DFT results

compound, system, theory, remark, result
gas-phase reaction GeH3(CF3) → GeH2 + CHF3, -, r²SCAN-D4//PBE0-D3(BJ), the same calculation in ωB97M-V missed its lab check, activation enthalpy at 298 K (one step) 231.2 kJ/mol
gas-phase reaction Si(CH3)3(OCH3) + Si(NH2)(OSiH3)3 → Si(CH3)3(NHSi(OSiH3)3) + CH3OH, second reactant: a molecular model of an amino group on oxide; surface modeled: silicon oxynitride, r²SCAN-D4//ωB97X-D3(BJ), not checked against measurements, "activation enthalpy at 298 K (from separated reactants, singlet path) 133.5 kJ/mol"
gas-phase reaction TiCpH(OMe)2 → TiCp(OMe) + MeOH, -, ωB97M(2)//PBE0-D3(BJ), not checked against measurements; the saddle lies below the separated products; the products need a change of spin, activation enthalpy at 298 K (one step) 227.2 kJ/mol
gas-phase reaction HfCp2(OiPr)2 → HfCp2(OH)(OiPr) + propene, -, ωB97M-V//PBE0-D3(BJ), not checked against measurements, activation enthalpy at 298 K (one step) 263.4 kJ/mol; Gibbs energy of activation at 298 K and 1 bar (one step) 260 kJ/mol; Gibbs energy of activation at 500 K and 1 bar (one step) 258 kJ/mol; Gibbs energy of activation at 700 K and 1 bar (one step) 256 kJ/mol